Calculated properties

At the optB88-vdW level, vanadium at the Ta position in NbTa₂N₃ (R32) (1 out of 8) shows a theoretical gap between filled and empty levels of 0.000 eV.